Computed values

compound, space group, system, functional, remark, result
(2×1)-reconstructed Si(100) surface with each dimer atom capped by one H, -, "C atom (in C10H10Ni; bonded to H and 2 C, and to Si of the surface; one of 2 alike) of reacted NiCp2 (inserted into a surface Si-Si bond), coverage 0.85 per nm²", r2SCAN ΔSCF on r2SCAN+rVV10 geometries, not checked against measurements; other products may be lower, carbon 1s core-electron binding energy shift (ΔCEBE) from C bonded to 4 H in gaseous CH₄ -1.89 eV; initial-state contribution to the C 1s core-level shift relative to C bonded to 4 H in gas-phase CH₄ 1.47 eV; C 1s final-state shift (screening part only) vs. C bonded to 4 H in CH₄(g) -3.36 eV
Si dangling bond (backed by two Ge and one Si) with added CH3 near the interface of HfO2/SiO2 on Si0.75Ge0.25(001) strained to Si, -, "0.6 Å into the Si0.75Ge0.25 from interface 4, the lower (001) face of Si0.75Ge0.25 against SiO2", DFT-r2SCAN, one site in one model; this method missed its lab check, "C–H interatomic distance, q = 0 1.080 angstrom; C-H stretch harmonic vibrational frequency in the 0 charge state 3208 1/cm; anharmonic C-H stretch wavenumber, charge state 0 3095 1/cm; harmonic ν̃(C–D) for defect charge 0 2355 1/cm; anharmonic C-D stretch wavenumber at charge state 0 2294 1/cm"
"H-covered Cu(111) at a coverage of 27.3 H atoms/nm², starting from the clean surface", -, 0.66 nm² cell, r2SCAN+rVV10, "a rebuilt layer, which a real surface needn't reach; from a provisional projection", "mean ICOHP per H–Cu bond, added H with 3 Cu neighbours -1.35 eV; mean BO(H–Cu) by ICOBI, added H bonded to 3 Cu 0.17"
m-hafnium oxide, -, "N-H pair (N_{O}–Hᵢ), in its lowest form at each charge", DD-r2SCAN, the pair may not be bound; not checked against measurements, "charge-state -2 relaxation volume, Fermi level pinned to the valence band edge 8.1 Å³; defect relaxation volume in charge state -2 at EF = E_CBM 5.6 Å³; strain derivative of the defect formation energy, dE_f/dε, for biaxial tension in the (001) plane, q = -2, EF at the VBM -137 meV/%; ∂E_form/∂ε for [100] uniaxial loading with free lateral relaxation, tensile strain positive, charge -2, Fermi energy at the VBM -154 meV/%"
amorphous InGaZnO4, -, "In atom (bonded to 5 O; 3.41 Å from the defect) at an O vacancy holding one H (charge +1; as H on metal; the missing O was bonded to 2 Ga and 1 Zn; nearest metals Zn at 2.2 Å, Ga at 2.2 Å, Ga at 2.4 Å, Zn at 2.8 Å and Ga at 3.2 Å)", DFT-r2SCAN, "not checked against measurements; a learned potential made the glass; without the cell's charged background, about 0.2 eV higher per unit of positive charge; with the core hole its sign may differ", "initial-state In 1s binding energy relative to the average for indium in the defect-free film -0.15 eV; In 1s BE shift (initial state only, same atom, defective minus pristine) 0.08 eV"
Al(N(CH3)2)2(acac) adsorbed on Al/Ir-terminated IrAl(110), -, acac: acetylacetonate, detailed balance with unit sticking on r2SCAN+rVV10//rev-vdW-DF2, the same calculation in rev-vdW-DF2 missed its lab check on binding energies, log10 of the thermal desorption rate constant k_des in s⁻¹ at 200 °C -9.7; log10 of the thermal desorption rate constant k_des in s⁻¹ at 300 °C -4.0; log10 of the thermal desorption rate constant k_des in s⁻¹ at 400 °C 0.0
amorphous In-Ga-Zn oxide (In:Ga:Zn = 1:3:2), -, "O atom (bonded to 2 In and 1 Ga; 3.93 Å from the defect) at an O vacancy holding one H (charge -1; as H on metal; the missing O was bonded to 1 In and 2 Ga; nearest metals Ga at 1.5 Å, Ga at 1.7 Å, In at 2.7 Å, Zn at 3.1 Å and In at 3.5 Å)", DFT-r2SCAN, "such values missed their lab check; a learned potential made the glass; metals trap two of the electrons, and in HSE06 such forms are almost never as stable as charge +1", nuclear quadrupole coupling constant C_Q of ¹⁷O 5.56 MHz; EFG asymmetry parameter η 0.39
"a 6-atom Cu cluster on a free monolayer of MoS2, with one top S in 16 missing", -, unreacted with the surface, HSE06+D3(BJ)//r2SCAN+rVV10, the same calculation in r2SCAN+rVV10 missed its lab check; the flat form isn't level, energy of the heaped or upright form less the flat-lying form -1.31 eV
zinc-blende GeSi, F-43m, "Cu on Si's site, in the growth that favours it most, with chemical potentials relative to the elements of -0.1 eV for Cu and 0 eV for Si", r2SCAN with HSE06 band edges, not checked against measurements, "formation energy (charge -1, Fermi level at VBM) 2.20 eV; formation energy (charge -2, Fermi level at VBM) 3.22 eV; defect formation enthalpy with the Fermi energy at midgap 1.65 eV"
wurtzite-structure GaN containing 16.7 at.% calcium and 16.7 at.% tin relative to total cations, -, "stress-free, one quasi-random Ga32Ca8Sn8N48 cell", r2SCAN+rVV10, -, "(Z*11 + Z*22)/2 of N, mean, with axis 3 along c -2.70 e; average Born effective charge of N, ∥ c -2.80 e"
"aqueous conversion of [Ni(S2O3)(H2O)5] (octahedral, triplet, ligand bound by 1 S) to [Ni(S2O3)(H2O)4] (octahedral, triplet, ligand bound by 1 S and 1 sulfuryl O)", -, "balanced by liquid water; ligand, in any protonation state: thiosulfate", ωB97M-V/SMD//B3LYP-D4 with no outer waters, not checked against measurements, ΔG°(25 °C) -2.0 kJ mol⁻¹
amorphous InGaO_x (In/Ga = 2/1), -, "In atom (bonded to 6 O; 3.08 Å from the defect) at an O vacancy holding one H (charge +1; as H on metal; the missing O was bonded to 1 In and 2 Ga; nearest metals Ga at 2.1 Å, Ga at 2.5 Å, In at 3.1 Å, Ga at 3.2 Å and Ga at 3.6 Å)", LAK on r2SCAN geometries, "such values missed their lab check, which had only other elements; a learned potential made the glass", QCC C_Q for In-115 268 MHz